one N-for-Si substitution 4.6 Å deep in NiSi2(111) with Si termination, N relaxes off the site; r²SCAN+rVV10 on rescaled rev-vdW-DF2 geometries (remark: the same calculation in rev-vdW-DF2 missed its lab check on pure metals); substitution energy of N for Si (N referenced to gas-phase NH3 minus 3/2 H2, Si to solid Si): 3.33 eV
substitutional Cl at a lattice site 3.9 Å below the stepped Ru(10-15) surface; rev-vdW-DF2 (remark: this method missed its lab check on pure metals); incorporation energy of Cl in place of Ru (Cl supplied by gaseous HCl minus ½ H2, displaced atom going to crystalline Ru): 4.19 eV
substitutional H at a site 4.3 Å below the Rh(111) surface, H sits at the side of the vacancy, whose formation is included; r²SCAN+rVV10 on rescaled rev-vdW-DF2 geometries (remark: the same calculation in rev-vdW-DF2 missed its lab check on pure metals; the slab may have a lower magnetic state); substitution energy (H taken from gaseous ½ H2, Rh returned to solid Rh): 1.92 eV
one zinc atom incorporated on the silicon sublattice in the outermost plane of the silicon-terminated (10-12) face of NbSi2; RPBE on rescaled rev-vdW-DF2 geometries (remark: the same calculation in rev-vdW-DF2 missed its lab check on pure metals); Zn_Si defect formation energy with chemical potentials from solid Zn and solid Si: 1.03 eV; segregation energy ΔE_seg referenced to a like site 4.1 Å beneath the surface (negative values favour this site): -0.13 eV
ferromagnetic Co(0001) slab with one Ni-for-Co substitution 1.9 Å below the surface; rev-vdW-DF2 (remark: this method missed its lab check on pure metals); substitution energy (Ni taken from ferromagnetic solid Ni, Co returned to ferromagnetic solid Co): 0.00 eV; segregation energy ΔE_seg referenced to a like site 4.0 Å beneath the surface (negative values favour this site): 0.05 eV
single C-for-Ti substitution 5.1 Å under the mixed Si–Ti termination of Ti5Si3(0001), C relaxes off the site; rev-vdW-DF2 (remark: this method missed its lab check on pure metals); substitutional defect formation energy (μ_C from gaseous CH4 minus 2 H2, μ_Ti from bulk solid Ti): 3.24 eV
one ruthenium atom incorporated on the silicon sublattice in the outermost plane of the silicon-terminated (011) face of PtSi, axes b < a < c, Ru relaxes off the site; RPBE on rescaled rev-vdW-DF2 geometries (remark: the same calculation in rev-vdW-DF2 missed its lab check on pure metals); Ru_Si defect formation energy with chemical potentials from solid Ru and solid Si: 1.99 eV; segregation energy ΔE_seg referenced to a like site 5.1 Å beneath the surface (negative values favour this site): -0.34 eV
C substituting for one Ru atom at a depth of 0.2 Å in Ru/Si-terminated RuSi(110) (CsCl structure), C relaxes off the site; RPBE on rescaled rev-vdW-DF2 geometries (remark: the same calculation in rev-vdW-DF2 missed its lab check on pure metals); substitutional defect formation energy (μ_C from gaseous CH4 minus 2 H2, μ_Ru from bulk solid Ru): 3.97 eV; segregation energy ΔE_seg referenced to a like site 4.2 Å beneath the surface (negative values favour this site): -1.34 eV
substitutional Cu atom in the top layer of Pd(100); rev-vdW-DF2 (remark: this method missed its lab check on pure metals); Cu_Pd defect formation energy with chemical potentials from solid Cu and solid Pd: -0.17 eV; segregation energy ΔE_seg referenced to a like site 3.9 Å beneath the surface (negative values favour this site): 0.08 eV
Nb in place of one Si atom in the top plane of the Si-terminated C54-TiSi2(111) surface, axes a < b < c, Nb relaxes off the site; RPBE on rescaled rev-vdW-DF2 geometries (remark: the same calculation in rev-vdW-DF2 missed its lab check on pure metals; the clean surface is partly reconstructed); Nb_Si defect formation energy with chemical potentials from solid Nb and solid Si: 1.34 eV; segregation energy ΔE_seg referenced to a like site 4.4 Å beneath the surface (negative values favour this site): -0.07 eV
one fluorine atom incorporated on the silicon sublattice in the outermost plane of the silicon-terminated (011) face of IrSi, axes b < a < c, F relaxes off the site; BEEF-vdW on rescaled rev-vdW-DF2 geometries (remark: the same calculation in rev-vdW-DF2 missed its lab check on pure metals; metastable, as a structure with a displaced host atom lies lower); incorporation energy of F in place of Si (F supplied by gaseous HF minus ½ H2, displaced atom going to crystalline Si): 2.31 eV; segregation energy ΔE_seg referenced to a like site 4.5 Å beneath the surface (negative values favour this site): -1.93 eV
Ta in place of one Ir atom 3.8 Å below the Ir(100) surface; BEEF-vdW on rescaled rev-vdW-DF2 geometries (remark: the same calculation in rev-vdW-DF2 missed its lab check on pure metals; the real surface reconstructs, unlike this one); Ta_Ir defect formation energy with chemical potentials from solid Ta and solid Ir: -1.91 eV
one Pt-for-Al substitution 2.8 Å deep in RuAl(100) with Al termination; r²SCAN+rVV10 on rescaled rev-vdW-DF2 geometries (remark: the same calculation in rev-vdW-DF2 missed its lab check on pure metals); Pt_Al defect formation energy with chemical potentials from solid Pt and solid Al: 1.83 eV; segregation energy ΔE_seg referenced to a like site 5.8 Å beneath the surface (negative values favour this site): -0.17 eV
substitutional Sb at a site 2.2 Å below the Nb(110) surface; rev-vdW-DF2 (remark: this method missed its lab check on pure metals); substitution energy of Sb for Nb (Sb referenced to gas-phase SbH3 minus 3/2 H2, Nb to solid Nb): -1.78 eV; segregation energy ΔE_seg referenced to a like site 4.6 Å beneath the surface (negative values favour this site): 0.52 eV
substitutional H atom in the top layer of W(110), H sits at the side of the vacancy, whose formation is included; RPBE on rescaled rev-vdW-DF2 geometries (remark: the same calculation in rev-vdW-DF2 missed its lab check on pure metals; metastable, as the impurity lies lower away from the site); substitution energy (H taken from gaseous ½ H2, W returned to solid W): 1.13 eV; segregation energy ΔE_seg referenced to a like site 4.4 Å beneath the surface (negative values favour this site): -1.90 eV
substitutional P at a site 2.5 Å below the Mo(111) surface; RPBE on rescaled rev-vdW-DF2 geometries (remark: the same calculation in rev-vdW-DF2 missed its lab check on pure metals); substitution energy of P for Mo (P referenced to gas-phase PH3 minus 3/2 H2, Mo to solid Mo): 0.51 eV; segregation energy ΔE_seg referenced to a like site 5.2 Å beneath the surface (negative values favour this site): -0.03 eV